DFT results

| Formula | Space group | Case | Method | Remark | Formation energy [eV] |
|---|---|---|---|---|---|
| HfPt4Se9Te | P3m1 | neutral vacant platinum site (site 4 of 4), relative to the pure elements, supercell of 45 atoms | HSE06+D3(BJ) | doubtful: it includes the strain energy of another functional's geometry | 4.76 |